Computed values

[DFT (r2SCAN)] Cu2MnSbS4 (space group I-42m, no. 121), neutral v_Sb, 32-atom cell: electronic DOS in a window of about ±0.4 eV centered on the Fermi energy = 0.400 states/eV per atom, spin polarization near the Fermi level = 47.44 %, net magnetic moment of the simulation cell (spin only) = 13.83 μ_B, largest single-site spin moment (m_max) = 4.140 μ_B
[DFT-PBEsol] Sn2Ge3SeTe4 (space group Imm2), (010) surface, 12.0 Å film: mean nearest-neighbor separation = 2.773 angstrom, film thickness (nucleus to nucleus) = 9.982 angstrom, shortest interatomic distance d_min = 2.679 angstrom
[DFT (r2SCAN)] ordered ZnSiP0.5As1.5 (space group C2, no. 5), Ga_Si, 1 in 12: lattice parameter a = 12.13 angstrom, lattice parameter b = 5.555 angstrom, lattice parameter c = 5.547 angstrom, average distance from the impurity site to the 4 nearest atoms = 2.407 angstrom, relative change in volume per atom = 0.367 %
[hybrid DFT (HSE06)] HfMo2N3 (space group P6322), neutral Hf-on-Mo antisite (site 2 of 2), 36-atom cell: electronic DOS in a window of about ±0.4 eV centered on the Fermi energy = 0.280 states/eV per atom